| Crystal | Case | Functional | Remark | Result |
|---|---|---|---|---|
| bare (110) face of RuAl | Ru atom (in C14H17Ru; bonded to 8 C, and to 2 Al and Ru of the surface) of reacted Ru(EtCp)2 (split into C14H17Ru (on Al and Ru) and H (on Ru)), θ = 1.00 nm⁻² | PBEsol ΔSCF on r2SCAN+rVV10 geometries | its lab check passed, but had no case like this; its calibration, in a metal, may not carry over; other products may be lower; less sure for a transition metal in a compound | BE(Ru 3d5/2) relative to the Fermi edge with single-line experimental calibration 279.96 eV |
| bare Ru(0001) slab | surface Ru atom (bonded to 9 Ru, and to 2 C of the adsorbate; level with the adsorbate-free surface's top heavy atom; one of 2 alike) beside the adsorbed product of the step RuCp2 → C10H9Ru* + H* (RuCp2 dissociates at a C-H bond of a ring), θ = 0.99 nm⁻² | RPBE ΔSCF on r2SCAN+rVV10 geometries | its lab check passed, but had no case like this; the product may have lower forms | BE(Ru 3d5/2) relative to the Fermi edge with single-line experimental calibration 279.75 eV; ΔEB(Ru 3d5/2) relative to the substrate line -0.25 eV |